Calculated properties

HSE06 hybrid DFT gives the (001) surface of K2CdGeSe4 (I-42m) (16.9 Å film) a γ_surf of 0.7 J/m^2.
r2SCAN+rVV10 predicts that NiPt₂CoFe₆ (P4mm, #99) (remark: doubtful: it includes the strain energy of another functional's geometry) has a ΔE_f of -0.2 eV/atom.
MACE-MPA-0+D3(BJ) (machine-learned potential) gives yttrium replacing barium (7-fold site) in β-K2SO4-type Ba₂SiO₄ (1 of 8 replaced) an energy of substitution of -0.4 eV.
r2SCAN meta-GGA predicts that zinc replacing indium in In₃Pd₂Sc₃ (P6̄2m, #189) (1 of 9 replaced) has an energy of substitution of 0.5 eV.
GGA-PBEsol predicts that KUF6 (R-3) has a lattice constant a of 7.652 Å, a c lattice constant of 7.963 Å, a mass per unit volume of 4.826 g/cc, an average nearest-neighbor distance of 2.172 Å and a closest atom–atom distance of 2.073 Å.
SG4 gives a neutral carbon-site vacancy (next to 6 Hf) in MoHf₄C₃N₂ (R3̄m, #166) (30-atom cell, μ_i = μ_i(pure element)) (remark: doubtful: it includes the strain energy of another functional's geometry) a formation energy E_f of 2.2 eV.
GGA-PBEsol gives CuCsF₃ (I4/mcm, #140) a C33 of 131.9 GPa, a C44 of 22.68 GPa, a VRH Poisson's ratio of 0.276, a polycrystalline longitudinal sound velocity of 3.274 km/s, a S-wave velocity of the polycrystalline material of 1.821 km/s and a θ_D^el of 238.2 K.
HISS predicts that the (112̄0) face of ordered BaS₀.₂₅Se₀.₇₅ (R3̄m, #166) (4.6 Å thin film) has a calculated bandgap energy of 3.5 eV.
r2SCAN meta-GGA gives a neutral Se vacancy in Pb7S5Se2 (I4/mmm) (28-atom cell, from the pure elements) (remark: doubtful: it includes the strain energy of another functional's geometry) a formation energy E_f of 2.1 eV.
GGA-PBEsol predicts that the (100) face of Bi₂Ti (Fddd, #70) (7.2 Å thin film) has a mean density of states in a window of roughly ±0.2 eV centred on E_F of 0.839 states/eV per atom.
optB88-vdW predicts that a neutral barium-site vacancy (next to 3 Rh) in AgRh₃Ba₈ (R3̄m, #166) (24-atom cell, μ_i = μ_i(pure element)) (remark: doubtful: it includes the strain energy of another functional's geometry) has a formation energy E_f of 3.2 eV.
r2SCAN+SOC predicts that As substituting for N in Ti2ZnN (P63/mmc) (1 in 8) has a mean density of states in a window of roughly ±0.4 eV centred on E_F of 0.532 states/eV per atom.
r2SCAN meta-GGA predicts that AlFeNaH₆ (P312, #149) has a calculated largest eigenvalue gap in the neighborhood of the Fermi level of 1.713 eV and a calculated E_gap (HOMO-LUMO) of 1.713 eV.
GGA-PBEsol gives the (010) face of TmNaS₂O₈ (P2₁/m, #11) (10.3 Å thin film) a magnetic moment of 0.2 μ_B/atom.
r2SCAN meta-GGA predicts that the (101) face of NbGdO₄ (I4₁/a, #88) (9.4 Å thin film) has a γ_surf of 1.2 J/m^2.
AM05 gives SnAgCl₃ (R3̄, #148) a ΔE_f of -0.8 eV/atom.
GGA-PBEsol predicts that the (001) face of PtTa (Pmma, #51) (10.0 Å thin film) has a γ_surf of 2.6 J/m^2.
r2SCAN meta-GGA predicts that the (110) surface of HfRu2Ge (Fm-3m) (6.6 Å film) has a work function φ of 4.2 eV.
GGA-PBEsol gives LaLuGa2O6 (R32) an electron effective mass m* of 0.42 m₀.
GGA-PBEsol predicts that nitrogen replacing sulfur in PbFCl-type LaSF (1 of 8 replaced) has a total spin magnetic moment of the cell of 1 μB and a max. atomic spin moment m_s of 0.817 μB.
r2SCAN meta-GGA predicts that the (100) face of Hg₂CdTe₃ (I4̄m2, #119) (9.2 Å thin film) has an average nearest-neighbor distance of 2.783 Å, a film thickness measured between the outermost atomic centers of 7.536 Å and a closest atom–atom distance of 2.769 Å.
GGA-PBEsol gives the (100) surface of InAlSe2 (I4/mcm) (12.2 Å film) a work function φ of 5.0 eV.
DFT-LDA predicts that the (110) face of half-Heusler GaLiSi (22.6 Å thin film) (remark: doubtful) has a work function φ of 4.3 eV.
GGA-PBEsol gives Ca₃Sr₂Ba₄ (C2/m, #12) a V/N of 50 Å^3/atom.
OFR2 predicts that the (110) face of Cu₄Au (I4/mmm, #139) (5.8 Å thin film) has a work function φ of 4.8 eV.
HSE12s gives the (110) face of AlCuNiZr (F4̄3m, #216) (6.5 Å thin film) a mean density of states in a window of roughly ±0.2 eV centred on E_F of 0.496 states/eV per atom.
GGA-PBEsol gives In₂Pd₄LaMg (R3̄m, #166) a calculated bandgap energy of 0.0 eV.
r2SCAN meta-GGA gives a neutral Mo vacancy (site 2 of 2) in TaMoCN (P3m1) (32-atom cell, from the pure elements) a formation energy E_f of 3.4 eV.
GGA-PBEsol predicts that the (100) face of Ruddlesden-Popper ZrBa₂O₄ (I4/mmm, #139) (4.2 Å thin film) has a γ_surf of 0.7 J/m^2.
GGA-PBEsol predicts that a neutral Hf vacancy (next to 8 Ru) in Hf3Ru2Ir (P4/mmm) (24-atom cell, from the pure elements) has a formation energy E_f of 3.4 eV.
GGA-PBEsol gives AgPd₃Ti₂ (P4/mmm, #123) a mean density of states in a window of roughly ±0.4 eV centred on E_F of 0.984 states/eV per atom.
AM05 gives AuCrTe2 (R-3m) a magnetic moment of 0.8 μ_B/atom.